Calculations on the (111) face of tetragonal BCr2 (NSP calculation) with r2SCAN yield a work function φ of 4.4 eV. In the lab, BCr2 (Fddd) shows a work function of 2.46 eV (extrapolated to 0 K from linear high-temperature dependence).
Calculations on MgTiCl4 (P2/c) with r2SCAN+rVV10 yield a cell volume per atom of 22 Å3/atom.
With r2SCAN, we obtain for AlMn2Ti4 (R-3m, No. 166) (remark: the magnetic order is undecided) a magnetization M of 0.0 μB/atom.
Calculations on CCs4I3 (R-3m, No. 166) with diffusion Monte Carlo on cohesion (with LDA's fixed nodes, against r2SCAN) yield a cohesive energy correction ΔE_coh from diffusion quantum Monte Carlo of 0.12 eV per atom.
Calculations on Fe2PdSb6 (Pnnm) with r2SCAN+rVV10 yield a rigidity modulus of 64 GPa and an elastic modulus (E) of 156 GPa.
Calculations on BiFe2O6Sb (R3, No. 146) with r2SCAN+U yield a rigidity modulus of 31 GPa and an elastic modulus (E) of 82 GPa.
Calculations on Dy2Eu3Si3 (P4/mbm, No. 127) with r2SCAN yield a heat of formation of -0.6 eV per atom.
Calculations on F13K5Ti2 (Cm, No. 8) with G₀W₀@r2SCAN yield a minimum direct G0W0 band gap (r2SCAN starting point) of 7.99 eV and a difference between the direct and fundamental band gaps (G0W0 from r2SCAN) of 0.00 eV.
With HSE06, we obtain for AlAsO4 (C222_1, No. 20) a heat of formation of -2.1 eV per atom. In the lab, AlAsO4 (P3121) shows a formation enthalpy of -1431.1 kJ/mol (298.15 K).
Calculations on Ti5Co8Rh2In5 (R-3m) with r2SCAN yield a cell volume per atom of 15 Å3/atom.
Calculations on Fe7Mo2Ta4 (R-3m, No. 166) with r2SCAN yield a magnetization M of 0.0 μB/atom.
Calculations on HgSn8 (R-3m, No. 166) (start: HSE06) with G₀W₀@HSE06 with spin-orbit coupling yield a G0W0 class margin of 0.11 eV, an E_inv (G0W0, negative for inverted bands) of -0.38 eV and a persistent inversion energy in the single-shot GW approximation of 0.00 eV.